At the TM level, PtPd5(010) surface (space group C2/m) (16.5 Å thin film) shows a vacuum work function of 4.93 eV.

According to r2SCAN, a (10-10)-oriented slab of InBiO2 (approximately 9 Å thick, indexed in the unit cell of the ordered structure) (remark: doubtful) has a vacuum work function of 4.20 eV.

According to PBEsol, Mg3Pd3Ga2(110) surface (space group Cmcm) (7.7 Å thin film) has a vacuum work function of 3.90 eV.

According to PBEsol, CrAl3(0001) surface (space group P6_3/mmc) (6.8 Å thin film) has a vacuum work function of 4.49 eV.

At the LAK level, AgSnSb(110) surface (space group F-43m) (11.9 Å thin film) (remark: doubtful) shows a vacuum work function of 4.31 eV.

At the LDA level, a lead-for-chromium substitution (next to 2 Br and 4 Te) in a sheet of Cr2Te2BrI (1 in every 12 substituted) (remark: doubtful) shows a vacuum work function of 5.77 eV.

Experimentally, Au (phase not stated) has a work function of 5.1 eV (clean surface in vacuum). At the HISS level, Au(311) surface (space group Im-3m) (12.2 Å thin film) shows a vacuum work function of 5.27 eV.

According to optB88-vdW, the (100) surface of Sc5Sb4S (space group I4/mmm) (8.1 Å film) has a vacuum work function of 4.12 eV.

According to r2SCAN+D3(BJ)-ATM, the (100) surface of orthorhombic LaTiO3 (space group Pnma) (5.6 Å film) has a vacuum work function of 2.57 eV.

At the HSE12 level, Rh2Sn(110) surface (space group Pnma) (6.7 Å thin film) shows a vacuum work function of 4.34 eV.

At the optPBE-vdW level, the (11-20) surface of SrAgBi (space group R-3m) (10.0 Å film) shows a vacuum work function of 3.76 eV.

According to PBEsol, Rb2VCl4Br2(100) surface (space group I4/mmm) (10.6 Å thin film) has a vacuum work function of 5.62 eV.

At the mBEEF level, Ba2Ag6In(10-10) surface (space group P-3m1) (10.9 Å thin film) shows a vacuum work function of 2.37 eV.

According to r2SCAN, La3Sb2S(10-10) surface (space group P-3m1) (3.8 Å thin film) has a vacuum work function of 2.43 eV.

At the PBEsol+SOC level, PtNi4(110) surface (space group I4/m) (4.0 Å thin film) shows a vacuum work function of 4.57 eV.

At the r2SCAN level, RuO3(11-20) surface (space group P6_322) (9.4 Å thin film) shows a vacuum work function of 6.79 eV.